According to r2SCAN ΔSCF, an O atom (neighbours In at 2.06 Å (which has 3 O), In at 2.19 Å (6 O), In at 2.20 Å (6 O); 1.71 Å from the defect) at an O vacancy with two H 4.1 and 4.2 Å away (charge 0; as two H on metals; the missing O was bonded to 4 In; the metals nearest to the vacant site are In at 2.3 Å, In at 2.6 Å, In at 2.6 Å, In at 2.8 Å and Zn at 3.0 Å) in amorphous In-Zn oxide (In:Zn = 1:2) (remark: not checked against measurements; a learned potential made the glass) has an oxygen 1s core-level binding energy minus its mean value in the film without defects of -0.50 eV. At the rev-vdW-DF2 level, atomic Si adsorbed on Si-terminated tetragonal WSi2(112) precovered with 12.1 O per nm² (A = 1.24 nm²) (remark: the surface itself rearranges; the layer rearranges into a higher form than its reference, and a lower one may exist; may include a further rebuilding of the surface) shows a shortest bond from adsorbate Si to surface Si of 2.32 Å and a shortest Si–W bond length between adsorbate and surface of 2.94 Å. According to r²SCAN, the Ru (10-11)[1-210] STGB (hcp) (tensile loading along the GB normal, 0 K, lateral cell constrained, 28 sites, minimum in-plane width 2.7 Å, GBs 14 Å apart, E_cut = 450 eV, strain referred to the clean bicrystal length) has a maximally elongated Ru–Ru bond length, 0% strain of 2.89 Å and a distance from the center of the largest void to the nearest nucleus at 0% strain of 1.9 Å. At the ωB97X-D3(BJ) level, gaseous Re(SiH2Cl)Cl4 shows an electric dipole moment of 3.42 D. At the RPBE level, Cl at the asymmetric 104° grain boundary (2 -3 5)/(-1 0 -1) in MnP-type NiSi (lowest-energy decoration found, 3.16 solute atoms per nm²) (remark: not checked against measurements; the solute changed the boundary's structure; counted from an added atom in the bulk, though it's lower there on a host's site; a lower structure may exist) shows a segregation energy from an interstitial site in bulk NiSi (negative if bound) (mean per solute atom) of -4.17 eV. According to ωB97M-V//r2SCAN+rVV10, the reaction Ga(OCH3)2* + F* + CH3OH(g) → Ga(OCH3)3* + HF(g) at a top Ga atom (originally bonded to 6 F) on GaF3(01-12) (6-fold coordinated site) (cell area 2.01 nm²) (remark: not checked against measurements; a state may be metastable) has a ΔE_rxn for the ligand-uptake step of 0.32 eV. At the HSE06 on r2SCAN geometries level, an O atom (bonded to 3 Ga; 2.88 Å from the defect) at an O vacancy holding two H (charge +2; as one H on metal and a hydroxyl; the missing O was bonded to 3 Ga; nearest metals Ga at 1.7 Å, Ga at 2.1 Å, Ga at 2.9 Å, Ga at 3.3 Å and Ga at 3.4 Å) in am-Ga2O3 (remark: such values missed their lab check; a learned potential made the glass) shows a nuclear quadrupole coupling constant C_Q of ¹⁷O of 5.78 MHz. According to G0W0@ωB97X-D3(BJ)//ωB97X-D3(BJ), gaseous Mo(PhEt)(CO)2 (name: dicarbonyl(ethylbenzene)molybdenum) (remark: not checked against measurements) has a binding energy of occupied level 1, counted from the highest, with levels of like energy grouped of 6.9 eV, a binding energy of occupied level 2, counted from the highest, with levels of like energy grouped of 7.1 eV, a binding energy of occupied level 3, counted from the highest, with levels of like energy grouped of 10.3 eV, a binding energy of occupied level 4, counted from the highest, with levels of like energy grouped of 10.6 eV, a binding energy of occupied level 5, counted from the highest, with levels of like energy grouped of 12.4 eV and a binding energy of occupied level 6, counted from the highest, with levels of like energy grouped of 12.7 eV. At the HSE06-D3(BJ) on r2SCAN+rVV10 geometries level, one C atom on free-standing monolayer h-BN with a Stone-Wales defect (the relaxed defect's two sides differ, and one is called the upper, where it lands from above) (remark: bonds of the sheet break open; the atom heals the defect) shows a magnitude of the strongest oppositely oriented atomic moment, PAW-sphere integration of 0.18 μ_B, a max. local moment magnitude (PAW sphere) of 0.32 μ_B and a computed Eg at Γ (72-atom periodic sheet) of 2.01 eV. According to LAK on r2SCAN geometries, an O atom (bonded to 4 In; 2.66 Å from the defect) at an O vacancy holding two H (charge +2; as one H on metal and a hydroxyl; the missing O was bonded to 4 In; nearest metals In at 2.1 Å, In at 2.1 Å, In at 2.4 Å, In at 2.6 Å and In at 3.5 Å) in am-In2O3 (remark: such values missed their lab check; a learned potential made the glass) has a nuclear quadrupole coupling constant C_Q of ¹⁷O of -1.55 MHz. According to r2SCAN+rVV10, the band of the Si-O stretch of OH bonded to Si (mixed with the bend of OH bonded to Si; motion of the slab's own bonds; the higher in wavenumber of 2 such; one mode per cell) at the reacting site after the step O-H* + SiMe3(OEt) → O-SiMe2(OEt)* + CH4 on a-SiO2 surface at a coverage of 4.1 OH/nm² (simulation cell of 1.5 nm²) (remark: such values missed their lab check in r2SCAN+rVV10; one small patch, and a learned potential made the glass; the product may have lower forms) has an ω_harm of 1001 cm⁻¹. At the r2SCAN+rVV10 level, SiMe3Cl adsorbed on hydroxylated α-Al2O3(1-102), with 4.1 terminal OH and 4.1 bridging OH per nm² (intact molecule, surface coverage 0.82 nm^-2) (remark: at best metastable, as a reacted form is lower in r2SCAN+rVV10) shows a shortest bond from adsorbate Cl to surface Al of 2.65 Å, a shortest hydrogen bond donated by surface O-H groups, H···Cl distance of 2.41 Å and a largest Δr(Si–Cl) upon adsorption of 0.042 Å. According to r2SCAN on HSE06 geometries, the boron-zirconium pair (B_Al–Zr_Al) in wurtzite AlN (net charge -1, S = 1 spin state, roughly Cs-symmetric) (remark: sensitive to the k-mesh) has a spin population summed over all Al atoms of 0.53 electrons, a spin population summed over all B atoms of 0.02 electrons, a spin population summed over all N atoms of 0.51 electrons and a spin population summed over all Zr atoms of 0.94 electrons. According to r2SCAN ΔSCF on r2SCAN+rVV10 geometries, an O atom (bonded to Mo, and to Zn of the surface; one of 2 alike) of intact adsorbed MoO2Cl2 on bare zinc-blende ZnS(110) (areal coverage of 0.82 per square nanometer) (remark: not checked against measurements; less sure, as electrons probably drifted into a level that the hole pulls down) has a ΔBE(O 1s) vs. O bonded to Mo in MoO2Cl2(g) of -1.67 eV and a final-state component ΔE_final of the O 1s shift from O bonded to Mo in MoO2Cl2 gas of -2.16 eV. At the RPBE on r2SCAN geometries level, the platinum interstitial (Pt_i) in IrO2 (space group P42/mnm, tetragonal) (remark: not checked against measurements) shows an E_sol(Pt) vs. bulk Pt of 6.21 eV. According to BEEF-vdW on rev-vdW-DF2 geometries, an ordered monolayer of the phosphonic acid C12H24F3O3P (R-PO(OH)2 → RPO3H* + ½ H2, R = 12,12,12-trifluorododecyl) on pristine NiAl(110) (1-molecule cell, 2.89 molecules/nm²) (remark: this kind of calculation missed its lab check; such changes were mostly too negative) has an overlayer-induced change in work function ΔW of -1.09 eV. At the TASK on r2SCAN geometries level, Mn-doped SiGe (F-43m, 6.25% of Si sites substituted, 1.5×10²¹ cm⁻³) (ordered alloy phase, periodic dopants in the neutral charge state, undoped r2SCAN lattice vectors, spin-orbit effects omitted) (remark: not checked against measurements; its carriers are neither clearly free nor bound; the valence band edge is ill-defined) shows a minority-channel Mn d-level centroid in the conduction band, E − E_VBM of 2.31 eV, a bottom of the Mn d level in the conduction band in the minority-spin channel, referenced to the valence band maximum of 1.50 eV, an upper edge of the minority-spin manganese d level in the conduction band above the valence-band maximum of 3.84 eV, a minority-spin Mn d-level occupancy in the CB of 0.0 % and a Mn character of the minority-spin Mn d resonance in the conduction band of 51 %. At the BEEF-vdW on rev-vdW-DF2 geometries level, an ordered monolayer of the amine C4H11N (R-NH2 → RNH2*, R = butyl) on clean silver (111) surface (remark: not checked against measurements; a small difference, which magnifies errors; at one density or more, not every molecule is bonded to the surface) shows a ΔE_rxn per additional molecule for a coverage change from 3.97 to 4.63 nm⁻² (exothermic if negative) of 0.1 eV and a ΔE_rxn per additional molecule for a coverage change from 4.63 to 5.56 nm⁻² (exothermic if negative) of -1.1 eV. According to optB86b-vdW on r2SCAN geometries, Na_i migration in NbN (space group P-6m2, hexagonal) (remark: not checked against measurements) has an Em along [001] of 2.17 eV, a 3D migration barrier of 2.90 eV and a dissolution energy of Na at the rate-limiting saddle point (reference: bulk sodium) of 11.97 eV. According to r2SCAN+rVV10, a free-standing (-111) slab of monoclinic (P21/c) ZrO2 with 6 cation layers (2 H2O on each face, 2 Gd_Zr + 1 V_O per 44 Å² cell, dopants in the surface cation layer) (remark: not checked against measurements; sensitive to the arrangement of H; the k-mesh can miss a band edge; 4f levels left out) has an ionization potential (IP) at the face nearest the dopants of 5.16 eV, an ionization energy I of the face farther from the dopants of 6.63 eV, a surface electron affinity on the side of the slab closer to the dopants of 0.95 eV, a surface electron affinity on the side of the slab furthest from the dopant atoms of 2.41 eV and a computed band gap (counting any surface states) of 4.2 eV. At the DD-PBE0 on HSE06 geometries level, the lanthanum-vacancy pair (La_Hf–Vac_O) in HfZrO4 (space group Pc, monoclinic) (polar orthorhombic phase, Hf and Zr in alternate (001) planes, charge -2, spin 1/2, on the O site with 2 Hf and 1 Zr at a mean 2.11 Å, about C1 symmetry, nucleus: Zr with 6 O at 2.05 to 2.38 Å, 5.06 Å from the atom with the most spin) (remark: not checked against measurements) shows a CQ(⁹¹Zr) of -36.4 MHz. According to r2SCAN on r2SCAN+rVV10 geometries, an N atom (in C6H16HfN2; bonded to 2 C and Hf) of the adsorbed product of the step O-H* + O-Hf(NEtMe)3* → (O)2Hf(NEtMe)2* + HNEtMe (earlier: Hf(NEtMe)4 binds at O-H and loses NEtMe as HNEtMe) on a-InGaZnO4 with OH coverage of 6.9 nm⁻² (areal coverage of 0.86 per square nanometer) (remark: one small patch, and a learned potential made the glass; the surface is metastable, as it has a lower form; the product may have lower forms) has a ground-state q_Bader(N) of -1.30 e, a q_Bader(N) with the core hole (hole charge included) of -1.21 e and an adsorbate Bader electron gain in the core-hole state (overstates charge transfer) of 0.24. According to LAK on r2SCAN geometries, an O atom (bonded to 1 In and 3 Zn at 1.93 to 2.13 Å) in amorphous InZnO_x (In/Zn = 1/5) (defect-free quenched configuration #5) (remark: such values missed their lab check; a learned potential made the glass) has a nuclear quadrupole coupling constant C_Q of ¹⁷O of -0.72 MHz. According to RPBE//rev-vdW-DF2, the elementary step AlCl3I* → AlCl3* + I* on the Al/Cu-terminated η2-CuAl(001) surface, with cell axes ordered b < c < a has an Ea from the adsorbed reactant of 0.09 eV. At the LAK on r2SCAN geometries level, an O atom (neighbours Zn at 1.91 Å (which has 4 O), Zn at 1.99 Å (4 O), Zn at 2.02 Å (5 O), Zn at 2.03 Å (4 O); 3.3 Å from the defect) at an O vacancy (charge 0; the missing O was bonded to 2 Ga and 1 Zn; nearest metals Ga at 1.3 Å, Ga at 1.5 Å, Zn at 2.6 Å, Zn at 3.1 Å and Zn at 3.1 Å) in amorphous Ga-Zn oxide (Ga:Zn = 1:5) (remark: such values missed their lab check; a learned potential made the glass) shows a nuclear quadrupole coupling constant C_Q of ¹⁷O of -1.70 MHz and a ηQ of 0.76. According to HSE06, Al on Y's site next to interstitial H in cubic Y2O3 (space group Ia-3) (charge 0, spin 1/2, on the Y site with 6 O at a mean 2.28 Å, about C1 symmetry, nucleus: O with 4 Y at 2.24 to 2.30 Å and 1 H at 2.45 Å, 2.45 Å from the atom with the most spin) (remark: this charge is never the stable one) has a ¹⁷O HFC principal value Aii (lowest in magnitude) of -3.40 MHz, a principal component of A(¹⁷O) with the second-largest magnitude of -3.65 MHz, a ¹⁷O principal hyperfine coupling constant (largest in magnitude) of -19.2 MHz and an A_iso^core(¹⁷O) of 4.09 MHz. At the PW6B95-D3(BJ)//ωB97X-D3(BJ) level, the product-side complex in the gas-phase protolytic ligand exchange TaH3I2 + H2 → TaH4I + HI (S = 0) (remark: not checked against measurements) shows an enthalpy at 298 K with respect to the infinitely separated reactants of 134.6 kJ mol⁻¹. At the HSE06 level, the gold-lithium pair (Au_Si–Li_i) in diamond cubic Si (charge 0, spin 1, about C3v symmetry, nucleus: Si with 4 Si at 2.33 to 2.35 Å, 6.11 Å from the atom with the most spin, mean of 3 alike) (remark: the ground state is unsure; the isotropic part lacks core polarization) shows an A_iso(²⁹Si) of -6.23 MHz and a ²⁹Si anisotropic HFCC A_aniso (A∥ = A_iso + 2A_aniso) of -1.64 MHz. According to G0W0@ωB97X-D3(BJ)//ωB97X-D3(BJ), gaseous SiMe3(OH) (name: hydroxytrimethylsilane) (remark: not checked against measurements) has a binding energy of occupied level 10, counted from the highest, with levels of like energy grouped of 22.1 eV, a binding energy of occupied level 11, counted from the highest, with levels of like energy grouped of 23.0 eV and a binding energy of occupied level 12, counted from the highest, with levels of like energy grouped of 31.0 eV. At the RPBE level, Cl diffusion along the Σ5 (001) twist grain boundary in fcc Ir (remark: the same calculation in r2SCAN missed its lab check) shows a sum of migration energy along [310] and any defect formation energy of 2.25 eV and a sum of migration energy along [-130] and any defect formation energy of 2.25 eV. At the collision-limit rate theory on PW6B95-D3(BJ)//ωB97X-D3(BJ) level, the gas-phase protolysis Cu(hfac)(vtms) + CH3OH → Cu(CH3O)(vtms) + Hhfac (Hhfac: hexafluoroacetylacetone (enol), hfac: hexafluoroacetylacetonate, vtms: vinyltrimethylsilane, SiC5H12) (remark: the same calculation in ωB97M-V missed its lab check on rates; no saddle was found, and the real rate may be far lower) shows an upper bound on log10(k∞/cm³ molecule⁻¹ s⁻¹) at 100 °C of -27.5, an upper bound on log10(k∞/cm³ molecule⁻¹ s⁻¹) at 200 °C of -23.3, an upper bound on log10(k∞/cm³ molecule⁻¹ s⁻¹) at 300 °C of -20.6 and an upper bound on log10(k∞/cm³ molecule⁻¹ s⁻¹) at 400 °C of -18.7. At the r²SCAN level, Ga_i migration in Ti5Si3 (space group P63/mcm, hexagonal) shows a m_Ga at the TS of 0 μ_B, a V_rel (saddle point) of 17.7 Å^3, a shortest Ga-Ti interatomic distance at the saddle point of 2.31 Å and a shortest Ga-Si interatomic distance at the saddle point of 2.90 Å.